First-principles data

Formula  Symmetry  System  Method  Remark  Result
He–Cd pair (neutral atoms, isolated)  -  lowest electronic state found, relative to the separate atoms  scalar-relativistic PBE0  not checked against measurements  pair interaction energy at an interatomic distance of 2.2 Å 0.505 eV; pair interaction energy at an interatomic distance of 2.4 Å 0.294 eV; pair interaction energy at an interatomic distance of 2.6 Å 0.169 eV; pair interaction energy at an interatomic distance of 2.8 Å 0.094 eV; pair interaction energy at an interatomic distance of 3 Å 0.051 eV; pair interaction energy at an interatomic distance of 3.25 Å 0.021 eV
amorphous In-Ga-Zn oxide (In:Ga:Zn = 4:2:3)  -  In atom (bonded to 6 O; 2.66 Å from the defect) at interstitial H (charge +1; as a hydroxyl; nearest metals Ga at 2.4 Å, In at 2.7 Å, Ga at 2.8 Å, In at 2.8 Å and In at 2.8 Å)  HSE06 on r2SCAN geometries  such values missed their lab check, which had only other elements; a learned potential made the glass  ¹¹⁵In NMR quadrupolar coupling parameter C_Q -153 MHz
polar o-phase (Pca21) ZrO2 (010) film with 8 layers of metal ions and vacuum on both sides  -  polar axis c, with 2 H2O taken up on each face per 27 Å² cell  r2SCAN+rVV10  not checked against measurements  average cation Bader charge in cation layer 1 from the surface (averaged over both surfaces) 2.69 e; average cation Bader charge in cation layer 2 from the surface (averaged over both surfaces) 2.68 e; average cation Bader charge in cation layer 3 from the surface (averaged over both surfaces) 2.68 e; average cation Bader charge in cation layer 4 from the surface (averaged over both surfaces) 2.68 e
diamond cubic Si  Fd-3m  C on Si's site next to interstitial H, net spin 1 μB at charge 0 and 0 μB at charge -1  r2SCAN meta-GGA  one charge would lose its carrier to a band; from an extrapolated curve; such barriers missed their lab check, and real ones can be far lower  classical barrier for hole capture at charge state -1 (configuration-coordinate diagram) 1.01 eV
single sodium adatom on suspended monolayer ZrS2 (1T polytype) without defects  -  -  HSE06+rVV10 on r2SCAN+rVV10 geometries  the same calculation in r2SCAN+rVV10 missed its lab check  E_b at the lowest-energy site, relative to the free atom (positive = bound) 2.45 eV
W (110), bare  -  reaction Mo(NtBu)2(NMe2)2 → Mo(NtBu)(NMe2)2* + NtBu* (Mo(NtBu)2(NMe2)2 = bis(tert-butylimido)bis(dimethylamido)molybdenum) at a full inhibitor layer of acetic acid (bound by AcOH → C2H3O2* + ½ H2; 7.4 per nm²), 1.48 nm² cell, gas at 10 Pa  transition-state theory on rev-vdW-DF2//r2SCAN+rVV10  not checked against measurements; a surface atom is drawn up, over an unknown barrier; from a constrained structure, not a true saddle; the final products' energy is unknown; with estimated vibrations  log10(net TOF / s⁻¹) at 150 °C, without competing reactions -99.0; log10(net TOF / s⁻¹) at 250 °C, without competing reactions -81.4; log10(net TOF / s⁻¹) at 350 °C, without competing reactions -69.4
polar o-phase (Pca21) HfO2 (111) film with 5 layers of metal ions and vacuum on both sides  -  polar axis c, in-plane lattice relaxed, with areas as cut, with 1 × (OH⁻ added on the positive face and H⁺ added on the negative face) per 45 Å² cell  r2SCAN+rVV10  not checked against measurements; sensitive to the arrangement of H; the k-mesh can miss a band edge  electron affinity from the bulk CBM at the positive polar surface 1.65 eV; electron affinity (EA) based on the bulk conduction band edge, on the face with negative polarisation charge 1.61 eV
first transition state in the aqueous cleavage of the Si-N bond of Si(NH2)3-NH2 (a cluster model of silicon nitride) by H2O2 (keeping its O-O bond)  -  3 further explicit waters, etchant at 1 mol/L, associative path; at this point: Si-O forms  B3LYP-D4/C-PCM  -  r(Si–N_leaving) 1.856 angstrom; magnitude of the imaginary frequency ν‡ 85 1/cm; d(Si–O) of the forming bond 2.508 angstrom; entering group–reaction centre–leaving group angle 74 deg
the reaction Co(iPr-amd)2* + O* → Co(CH3CH(CH2)NC(CH3)NCH(CH3)CH3)(iPr-amd)* + OH* on Co(0001)  -  iPr-amd: N,N'-diisopropylacetamidinate  r2SCAN+rVV10//rev-vdW-DF2  this method puts whole depositions too far uphill; its magnetic state may differ from rev-vdW-DF2's  reaction energy with each species adsorbed separately -0.48 eV
Ru (0001), bare  -  reaction HfCp(NMe2)3 → C11H22HfN3* + H* (by C-H scission; HfCp(NMe2)3 = (cyclopentadienyl)tris(dimethylamido)hafnium) at a full inhibitor layer of bis(dimethylamino)dimethylsilane (bound by SiMe2(NMe2)2 → SiC6H17N2* + ½ H2; 1.9 per nm²), less one molecule per cell,, 1.57 nm² cell, gas at 10 Pa  transition-state theory on optB88-vdW//r2SCAN+rVV10  not checked against measurements; with estimated vibrations  Arrhenius activation energy E_a with the adsorbed state as initial state, T = 250 °C 0.47 eV; log k (base 10, k in s⁻¹) for the surface reaction from the adsorbed state at 250 °C 8.6; log10 of the backward rate constant (s⁻¹) at 250 °C 5.5; log10 of the reactive sticking coefficient at 250 °C -0.1
WAl5  P6_322  vacancy-mediated Al self-diffusion jump, 2.75 Å jump with fractional vector 0.34, 0.34, 0.25, from the 2b Al site to the 6g Al site  r2SCAN + a wind-force scattering model  this method missed its lab check; the calculated sign isn't robust; its sign is often wrong in transition metals  electron-wind coefficient K = Z*_wind ρ for current along the jump (negative for a push along the electron flow) -17 uOhm cm; wind-force parameter K = Z*_w ρ for c-axis current (negative when the electron wind pushes the atom along the electron flow) -30 uOhm cm; electromigration wind-force coefficient K, Z*_wind·ρ, current ⊥ c (negative when the force is along the electron flow) 6 uOhm cm
Sc–Bi pair (neutral atoms, isolated)  -  lowest electronic state found, relative to the separate atoms  scalar-relativistic CCSD(T)  not checked against measurements  pair interaction energy at an interatomic distance of 0.45 Å 3227.4 eV; pair interaction energy at an interatomic distance of 0.5 Å 2361.2 eV; pair interaction energy at an interatomic distance of 0.6 Å 1334.5 eV; pair interaction energy at an interatomic distance of 0.7 Å 779.5 eV; pair interaction energy at an interatomic distance of 0.8 Å 477.6 eV; pair interaction energy at an interatomic distance of 0.9 Å 305.9 eV
a-InGaZnO (In:Ga:Zn = 1:1:4)  -  Zn atom (neighbours O at 2.02, 2.02, 2.02 and 2.02 Å; nearest metal Zn at 2.83 Å; 4.18 Å from the defect) at interstitial H (charge 0; as H on metal; nearest metals Zn at 1.8 Å, Zn at 1.9 Å, Zn at 2.9 Å, Zn at 2.9 Å and Ga at 3.2 Å)  r2SCAN meta-GGA  a learned potential made the glass; this form is never the stable one in HSE06  s-like net spin within the atom's PAW radius -0.001 electrons; p spin population ρ_p inside the atom's PAW sphere -0.001 electrons; local d spin magnetization in the PAW sphere 0.003 electrons
gas-phase reaction WOI4 → WOI3 + I  -  -  a collision-limit estimate on ωB97M(2)//PBE0-D3(BJ)  not checked against measurements  log10 of an upper bound on the high-pressure rate constant in s⁻¹ at 200 °C 4.2; log10 of an upper bound on the high-pressure rate constant in s⁻¹ at 300 °C 6.6; log10 of an upper bound on the high-pressure rate constant in s⁻¹ at 400 °C 8.2
gas-phase ligand-exchange reaction BBr3 + BH3 → BHBr2 + BH2Br  -  -  PW6B95-D3(BJ)//ωB97X-D3(BJ)  not checked against measurements  ΔH_r(T = 298 K) -29.0 kJ/mol
the gas-phase dissociative ionization e⁻ + nOctSH → CH2CH2CH2CH2CH2CH2SH + C2H5⁺ + 2 e⁻  -  parent molecule: 1-octanethiol  CCSD(T)//ωB97X-D3(BJ)  not checked against measurements  thermochemical onset at 0 K 11.84 eV
low-density a-InGaZnO4 model with ρ = 4.75 g·cm⁻³  -  O atom (bonded to 2 In and 1 Zn; 2.53 Å from the defect) at an O vacancy holding two H (charge 0; as two H on metals; the missing O was bonded to 2 In, 1 Ga and 1 Zn; nearest metals Zn at 2.0 Å, Ga at 2.4 Å, In at 2.5 Å, In at 2.5 Å and Ga at 3.3 Å)  HSE06 on r2SCAN geometries  such values missed their lab check; a learned potential made the glass  ¹⁷O quadrupole coupling constant (C_Q) 5.55 MHz
bare MgO(100)  -  top Mg atom (originally bonded to 5 O) carrying 2 hfac (the surface has 2 H on its O atoms), 1.41 nm² cell  r2SCAN+rVV10  a state may be metastable; crowded by its periodic images  Mg Bader charge 1.77 e; total Bader charge of the ligands -1.91 e; outward atomic displacement of Mg 1.04 angstrom; length of the shortest bond between Mg and a surface atom 1.99 angstrom; number of remaining Mg–surface bonds 2
Hf (hafnium metal)  P6_3/mmc  hafnium vacancy migration, self-diffusion  optB86b-vdW on r2SCAN geometries  -  activation energy for diffusion including vacancy formation, thermal equilibrium vacancies 3.25 eV
adsorbed SiH2Cl2 on Co/Si-terminated CoSi(100)  -  -  rev-vdW-DF2  this method missed its lab check on binding energies; some starts fell apart, so it may be short-lived  ΔG of adsorption at 200 °C and a pressure of 10 Pa, harmonic adsorbate model -0.39 eV; ΔG of adsorption at 300 °C and a pressure of 10 Pa, harmonic adsorbate model -0.13 eV; ΔG of adsorption at 400 °C and a pressure of 10 Pa, harmonic adsorbate model 0.12 eV
sapphire (aluminium oxide)  -  defect pair of interstitial hydrogen and a carbon dopant on an oxygen site (H(i)–C(O)), charge 0, spin 1/2, about C1 symmetry, nucleus: H with 1 C at 1.09 Å and 1 Al at 1.86 Å, part of the defect, 1.09 Å from the atom with the most spin  HSE06 hybrid DFT  -  ¹H HFC A_xx (principal value of smallest magnitude) 10.5 MHz; ¹H principal hyperfine coupling constant (intermediate in magnitude) -21.4 MHz; ¹H A-tensor principal component of greatest magnitude -58.4 MHz
D513 Ni2Al3(11-20) / 7.4 O atoms per nm² / D513 Ni2Al3(11-20) junction  -  listed from the bottom up, close-packed rows parallel  r2SCAN meta-GGA  this method missed its lab check; an idealized interface; a lower structure may exist  minimum work of separation 2.88 J/m2
O adatom overlayer on Cu(111)  -  0.9 nm² cell  optB88-vdW//rev-vdW-DF2  the surface itself rearranges; may be far too high, as forms that rebuild the surface were set aside  average formation energy per adsorbate at a coverage of 12.2 nm⁻², relative to gas-phase O2 -1.11 eV
atomic Ni adsorbed on Al/Ni-terminated NiAl(110) precovered with 2.4 Ni(Cp) per nm²  -  1.64 nm² cell  rev-vdW-DF2  this method missed its lab check on clean surfaces  formation energy against Ni(s) 0.52 eV